DFT (PBEsol) predicts that SrPd3B (No. 74) has a near-Fermi-level density of states (DOS, window half-width ≈ 0.2 eV) of 0.293 states/eV per atom, a Hill shear modulus of 37.65 GPa, an E_Hill of 99.59 GPa, a polycrystalline Poisson's ratio ν (Hill average) of 0.323, a polycrystalline longitudinal elastic wave velocity v_l of 4.289 km/s and a transverse acoustic velocity v_T in polycrystalline form of 2.195 km/s. HSE12s+SOC predicts that TaPt2Se3Te3 (Cm) (at 4 GPa) (remark: doubtful: the average over energy may be far from the value at the Fermi level itself, and can even change the other way) has a near-Fermi-level density of states (DOS, window half-width ≈ 0.2 eV) of 0.420 states/eV per atom.